{"compound": "MnInCrI₆", "space_group": "P3̄1c", "method": "r²SCAN+U+rVV10", "mass per unit volume [g cm⁻³]": 5.31, "energy relative to competing phases [meV/atom]": 104, "Fermi-level density of states [per eV per atom]": 0.08}
{"compound": "MgScV2O6", "space_group": "P1", "method": "r²SCAN+U", "mass per unit volume [g cm⁻³]": 4.25, "energy relative to competing phases [meV/atom]": 47}
{"compound": "Ru₂MnGe", "space_group": "P4/mmm", "method": "DFT (r2SCAN)", "mass per unit volume [g cm⁻³]": 10.27, "energy relative to competing phases [meV/atom]": 49, "atomisation energy per atom [eV per atom]": 5.23, "Fermi-level density of states [per eV per atom]": 0.38}
{"compound": "ThCr2Si2-type BaPd₂As₂", "space_group": "I4/mmm", "method": "DFT (PBE)", "mass per unit volume [g cm⁻³]": 7.65, "energy relative to competing phases [meV/atom]": 24, "atomisation energy per atom [eV per atom]": 3.81, "Fermi-level density of states [per eV per atom]": 0.44}
{"compound": "Cs2TlCl5", "space_group": "P4/mmm", "method": "DFT (r2SCAN)", "mass per unit volume [g cm⁻³]": 3.63, "energy relative to competing phases [meV/atom]": 14, "atomisation energy per atom [eV per atom]": 2.90}
{"compound": "V9Si7N2", "space_group": "P312", "system": "no spin", "method": "DFT (r2SCAN)", "mass per unit volume [g cm⁻³]": 5.37, "atomisation energy per atom [eV per atom]": 5.34, "Fermi-level density of states [per eV per atom]": 0.58}
{"compound": "Sr(N₃)₂", "space_group": "C2/c", "method": "DFT (r2SCAN)", "mass per unit volume [g cm⁻³]": 2.71, "atomisation energy per atom [eV per atom]": 4.55, "experimental value": "Sr(N3)2 (Fddd): density 2.73 g/cm³"}
{"compound": "La2AlO3N", "space_group": "P4/nmm", "method": "DFT (r2SCAN)", "mass per unit volume [g cm⁻³]": 6.28, "energy relative to competing phases [meV/atom]": 139, "atomisation energy per atom [eV per atom]": 6.50}
{"compound": "Na5Mn6Pd12O36", "space_group": "Cm", "method": "r²SCAN+U", "mass per unit volume [g cm⁻³]": 5.15}
{"compound": "Tl₂ZnSnSe₄", "space_group": "I4̄2m", "method": "r²SCAN+rVV10", "mass per unit volume [g cm⁻³]": 7.04, "atomisation energy per atom [eV per atom]": 3.15}
{"compound": "Ag₂TeI₄", "space_group": "P4₂/mnm", "method": "DFT (r2SCAN)", "mass per unit volume [g cm⁻³]": 4.72, "energy relative to competing phases [meV/atom]": 45, "atomisation energy per atom [eV per atom]": 2.05}
{"compound": "Sr₂SbI", "space_group": "Fd3̄m", "method": "r²SCAN+rVV10", "mass per unit volume [g cm⁻³]": 4.47, "atomisation energy per atom [eV per atom]": 3.61}
{"compound": "Ti₂Cd₇B₂", "space_group": "P6̄m2", "method": "DFT (r2SCAN)", "mass per unit volume [g cm⁻³]": 7.80, "atomisation energy per atom [eV per atom]": 2.96, "Fermi-level density of states [per eV per atom]": 0.40}
{"compound": "Yb₂Pt", "space_group": "Fddd", "method": "DFT (PBE)", "mass per unit volume [g cm⁻³]": 11.93, "energy relative to competing phases [meV/atom]": 79, "atomisation energy per atom [eV per atom]": 3.78, "Fermi-level density of states [per eV per atom]": 0.94}
{"compound": "BeF₂", "space_group": "I4₁32", "method": "DFT (r2SCAN)", "mass per unit volume [g cm⁻³]": 1.11, "atomisation energy per atom [eV per atom]": 5.25, "experimental value": "BeF2 (amorphous): density 1.986 g/cm³ (298 K); BeF2 (phase not stated): cohesive energy 1502 kJ/mol (atomization energy of the solid, per formula unit)"}
{"compound": "SrBe₉O₁₀", "space_group": "P3", "method": "DFT (r2SCAN)", "mass per unit volume [g cm⁻³]": 3.07, "atomisation energy per atom [eV per atom]": 6.07}
{"compound": "Li₂NiSi₃", "space_group": "R3̄m", "method": "DFT (r2SCAN)", "mass per unit volume [g cm⁻³]": 3.23, "atomisation energy per atom [eV per atom]": 3.88, "Fermi-level density of states [per eV per atom]": 0.30}
{"compound": "Li2Ni2TeO6", "space_group": "C2/m", "method": "r²SCAN+U", "mass per unit volume [g cm⁻³]": 5.23, "energy relative to competing phases [meV/atom]": 14}
{"compound": "DyRh3PdPb", "space_group": "R3m", "method": "DFT (r2SCAN)", "mass per unit volume [g cm⁻³]": 12.37, "energy relative to competing phases [meV/atom]": 72, "Fermi-level density of states [per eV per atom]": 0.54}
{"compound": "HoSiS₃", "space_group": "R3̄", "method": "r²SCAN+rVV10", "mass per unit volume [g cm⁻³]": 4.13}
{"compound": "Tl2Mn3Se4", "space_group": "P42/mcm", "method": "DFT (r2SCAN)", "mass per unit volume [g cm⁻³]": 6.24, "energy relative to competing phases [meV/atom]": 9, "atomisation energy per atom [eV per atom]": 3.45}
{"compound": "NaNiF3", "space_group": "Pnma", "method": "DFT (r2SCAN)", "mass per unit volume [g cm⁻³]": 4.11, "energy relative to competing phases [meV/atom]": -23, "atomisation energy per atom [eV per atom]": 4.25}
{"compound": "YAgSe₂", "space_group": "P2₁2₁2₁", "method": "DFT (r2SCAN)", "mass per unit volume [g cm⁻³]": 5.90, "energy relative to competing phases [meV/atom]": 10, "atomisation energy per atom [eV per atom]": 4.44, "experimental value": "density 5.79 g/cm³ (orthorhombic, AgErSe2 type, X-ray density)"}
{"compound": "Gd₂AlGe₂", "space_group": "Immm", "method": "DFT (r2SCAN)", "mass per unit volume [g cm⁻³]": 7.43, "energy relative to competing phases [meV/atom]": 10, "atomisation energy per atom [eV per atom]": 4.66, "Fermi-level density of states [per eV per atom]": 0.31}
{"compound": "Rb₇Mn₂F₁₁", "space_group": "I4/mmm", "method": "DFT (r2SCAN)", "mass per unit volume [g cm⁻³]": 3.94, "energy relative to competing phases [meV/atom]": 11, "atomisation energy per atom [eV per atom]": 4.00}
{"compound": "K₃V(O₂)₄", "space_group": "I4̄2m", "method": "DFT (r2SCAN)", "mass per unit volume [g cm⁻³]": 2.88, "energy relative to competing phases [meV/atom]": 159, "atomisation energy per atom [eV per atom]": 3.93}
{"compound": "Ag₂TcI₂Cl₄", "space_group": "I4/mmm", "method": "r²SCAN+rVV10", "mass per unit volume [g cm⁻³]": 4.93, "energy relative to competing phases [meV/atom]": 122, "atomisation energy per atom [eV per atom]": 2.92, "Fermi-level density of states [per eV per atom]": 0.50}
{"compound": "FeVO3", "space_group": "R-3", "method": "r²SCAN+U", "mass per unit volume [g cm⁻³]": 5.07, "energy relative to competing phases [meV/atom]": -2}
{"compound": "Ti₃B₂C₂", "space_group": "R3̄m", "method": "r²SCAN+rVV10", "mass per unit volume [g cm⁻³]": 4.76, "energy relative to competing phases [meV/atom]": 10, "atomisation energy per atom [eV per atom]": 7.16, "Fermi-level density of states [per eV per atom]": 0.13}
{"compound": "α-CsCrI₃", "space_group": "P6₃/mmc", "method": "DFT (r2SCAN)", "mass per unit volume [g cm⁻³]": 4.70, "energy relative to competing phases [meV/atom]": 16, "atomisation energy per atom [eV per atom]": 2.67, "Fermi-level density of states [per eV per atom]": 0.47}
{"compound": "LiLa₂RuO₆", "space_group": "R3̄", "method": "r²SCAN+rVV10", "mass per unit volume [g cm⁻³]": 6.72, "atomisation energy per atom [eV per atom]": 6.15}
{"compound": "CoFeF₆", "space_group": "P2₁/c", "method": "r²SCAN+U", "mass per unit volume [g cm⁻³]": 3.73, "energy relative to competing phases [meV/atom]": 3}